aqueous [Y(H3SiO4)2(H2O)6]⁺, dodecahedral, singlet, ligand bound by 2 O, protonated at O ×6; ligand, in any protonation state: silicate; ωB97M-V/SMD//B3LYP-D4 with 12 explicit outer waters; total IAO charge on the outer water molecules 0.43 e
aqueous [Ge(C6H5O7)]⁻, trigonal pyramidal, singlet, ligand bound by 1 alcohol O and 2 carboxyl O, protonated at carboxyl O; ligand, in any protonation state: citrate; ωB97M-V/SMD//B3LYP-D4 with 12 explicit outer waters; total IAO charge on the outer water molecules -0.37 e
[Cr(C$_{6}$H$_{5}$O$_{7}$)(OH)(H$_{2}$O)$_{2}$]⁻ in aqueous solution, octahedral, quartet, ligand bound by 1 alcohol O and 2 carboxyl O, protonated at carboxyl O; ligand, in any protonation state: citrate; ωB97M-V/SMD//B3LYP-D4 with 12 explicit outer waters; total IAO charge on the outer water molecules -0.28 e
aqueous [VF(OH)2(H2O)3], octahedral, triplet; ωB97M-V/SMD//B3LYP-D4 with 12 explicit outer waters; total IAO charge on the outer water molecules -0.03 e
aqueous species Fe(C$_{3}$H$_{4}$N$_{2}$)$_{2}$(OH)(H$_{2}$O)$_{3}$²⁺, octahedral, sextet, ligand bound by 2 ring N, protonated at ring N ×2; ligand, in any protonation state: pyrazole; ωB97M-V/SMD//B3LYP-D4 with 12 explicit outer waters; total IAO charge on the outer water molecules 0.47 e
aqueous species Ti(C$_{2}$O$_{4}$)(H$_{2}$O)$_{4}$⁺, octahedral, doublet, ligand bound by 2 carboxyl O; ligand, in any protonation state: oxalate; ωB97M-V/SMD//B3LYP-D4 with 12 explicit outer waters; total IAO charge on the outer water molecules 0.48 e
aqueous [Hf(C6H5O7)(H2O)5]⁺, square antiprismatic, singlet, ligand bound by 1 alcohol O and 2 carboxyl O, protonated at carboxyl O; ligand, in any protonation state: citrate; ωB97M-V/SMD//B3LYP-D4 with 12 explicit outer waters; total IAO charge on the outer water molecules 0.46 e
[V(C$_{2}$H$_{5}$O$_{7}$P$_{2}$)(OH)(H$_{2}$O)$_{3}$]⁻ in aqueous solution, octahedral, triplet, ligand bound by 2 phosphoryl O, protonated at alcohol O and phosphoryl O; ligand, in any protonation state: 1-hydroxyethane-1,1-diphosphonate; ωB97M-V/SMD//B3LYP-D4 with 12 explicit outer waters; total IAO charge on the outer water molecules -0.16 e